First-principles data

| Formula | Space group | Case | Functional | Remark | Mean distance to the nearest neighbour [Å] | Distance between the film's outermost nuclei [Å] | Shortest distance between two atoms [Å] |
|---|---|---|---|---|---|---|---|
| NbRh5 | Cmmm | (100)-oriented surface, 3.8 Å thick | r2SCAN | - | 2.560 | 1.811 | 2.527 |
| TiAu2Zn2 | Cmcm | (001)-oriented surface, 8.6 Å thick | r2SCAN | - | 2.655 | 7.702 | 2.588 |
| Co2PtNi2 | C2/m | (001)-oriented surface, 12.1 Å thick | PBEsol | - | 2.432 | 10.96 | 2.370 |
| RuInO4 | P2/c | (001)-oriented surface, 7.8 Å thick | HSE06 | not the ground state | 1.893 | 6.789 | 1.774 |
| TiMnSb | Pnma | (100)-oriented surface, 13.4 Å thick | r2SCAN | doubtful | 2.660 | 11.64 | 2.533 |
| Hf4MoGe3 | I4/mcm | (101)-oriented surface, 4.7 Å thick | r2SCAN | - | 2.653 | 3.266 | 2.472 |
| Rb2OsF6 | Fm-3m | (111) surface, 14.9 Å film | r2SCAN | - | 2.181 | 12.11 | 1.946 |
| Ta5Ru | C2/m | (110) surface, 9.2 Å film | r2SCAN | - | 2.655 | 7.924 | 2.545 |
| LaGaAl3 | I4mm | (100)-oriented surface, 4.3 Å thick | r2SCAN | - | 2.761 | 2.398 | 2.620 |
| HfCo4As2 | P42/mnm | (100) surface, 3.5 Å film | PBEsol | - | 2.381 | 3.009 | 2.293 |
| CaMgIn | Pnma | (001)-oriented surface, 8.7 Å thick | r2SCAN | - | 3.035 | 7.172 | 2.901 |
| InTaO4 | Cmmm | (100)-oriented surface, 10.1 Å thick | HSE06 | - | 1.951 | 9.597 | 1.832 |
| BaHfS3 | R-3c | (10-10)-oriented surface, 8.1 Å thick | HSE06 | - | 2.516 | 7.983 | 2.315 |
| LaGa2Al4 | Cmmm | (100)-oriented surface, 4.2 Å thick | r2SCAN | - | 2.695 | 2.465 | 2.583 |
| InAu2Sb | Pmmn | (100)-oriented surface, 6.6 Å thick | PBEsol | - | 2.758 | 4.602 | 2.718 |
| YScIr | P-62m | (10-10) surface, 6.1 Å film | r2SCAN | - | 2.697 | 4.972 | 2.517 |
| PdAg3 | Pmmn | (100)-oriented surface, 11.6 Å thick | r2SCAN | - | 2.822 | 9.406 | 2.802 |
| NbCr | Pm-3m | (110) surface, 8.7 Å film | r2SCAN | - | 2.594 | 6.481 | 2.568 |
| Ti3CrN4 | R-3m | (11-20)-oriented surface, 7.4 Å thick | PBEsol | doubtful | 1.987 | 5.924 | 1.891 |
| Nb3MoAl2C2 | P3m1 | (11-20) surface, 4.6 Å film | r2SCAN | - | 2.248 | 3.107 | 2.033 |
| Ca4Ga2N | I41/amd | (110)-oriented surface, 8.4 Å thick | PBEsol | - | 2.394 | 7.495 | 2.164 |
| La6AgGa | I4/mmm | (100)-oriented surface, 10.6 Å thick | r2SCAN | - | 3.248 | 8.234 | 3.136 |
| LaY2In6 | P6/mmm | (10-10)-oriented surface, 14.7 Å thick | r2SCAN | - | 3.055 | 12.91 | 2.831 |
| AlB2-type VB2 | P6/mmm | (10-11)-oriented surface, 7.8 Å thick | r2SCAN | - | 1.871 | 6.450 | 1.665 |